the second intermediate in the aqueous cleavage of the Si-O bond of SiF3-OAs(OH)2 (a cluster model of arsenic-doped oxide) by HF with H3O⁺ (3 further explicit waters, etchant at 1 mol/L, its parts already together, associative path; at this point: adduct) was studied in ωB97M-V/SMD//B3LYP-D4, where its Wiberg index of the scissile Si–O bond to the leaving group equals 0.59, its IAO charge on the central Si atom equals 2.06 e and its IAO partial charge of the leaving oxygen atom equals -0.79 e.

tetragonal (P42/nmc) ZrO2 with Gd on 6.25% of the cation sites and compensating vacancies on 1.56% of the O sites (clamped to the polar phase's (111) plane at +2% biaxial strain, in its own lowest orientation, one quasi-random Zr30Gd2O63 cell) was studied in r2SCAN+rVV10 (remark: the tetragonal cell is distorted, and is tetragonal only on average), where its average effective coordination number of Gd equals 7.6, its average bond length of Gd equals 2.359 Å, its average effective coordination number of Zr equals 6.4, its average bond length of Zr equals 2.149 Å, its average effective coordination number of O equals 3.3 and its average bond length of O equals 2.158 Å.

A Sc-on-Si substitution (Sc_{Si}) in α-Si3N4 (space group P31c, #159) (Wyckoff 6c, CN = 4 (N), d_avg = 1.74 Å, μi = μi(elemental phase)) was studied in hybrid DFT (HSE06) (remark: a hybrid suits this metal reservoir poorly; not checked against measurements), where its formation energy (EF = Eg/2) equals -0.18 eV, its lowest-formation-energy charge state at midgap equals -1 e, its formation energy (charge +1, Fermi level at VBM) equals 1.11 eV and its formation energy (charge -1, Fermi level at VBM) equals 2.89 eV.

sodium interstitial in amorphous Zr2Al2O7 (charge q = +1, EF − E_VBM = Eg/2, mean of the per-cell minimum-energy sites) was studied in PBEsol on r2SCAN geometries (remark: not checked against measurements; a learned potential made the glass), where its formation energy with μ_Na = E(bulk Na) equals -1.25 eV and its solution energy relative to an isolated Na atom equals -2.40 eV.